OH⁻-induced splitting of SiF3-OSiH3 (SiO2 model cluster) at its Si–O bond under aqueous conditions, no extra explicit H2O, [etchant] = 1 M, associative mechanism by DLPNO-CCSD(T)/CBS//B3LYP-D4 plus ωB97M-V/SMD solvation (remark: this method missed its lab check; with so few waters the separated reactants lie too high, so the etchant seems too reactive) → G_rel of the reactant complex (RC) at 25 °C, with the infinitely separated reactants set to zero 16.3 kJ mol⁻¹, Gibbs free energy of the intermediate (adduct) relative to the separated reactants at 25 °C -127.9 kJ mol⁻¹, G(TS2) − G(separated reactants) for Si–O bond breaking with H transfer at 25 °C -37.1 kJ mol⁻¹, Gibbs free energy of the product complex relative to the separated reactants at 25 °C -87.4 kJ mol⁻¹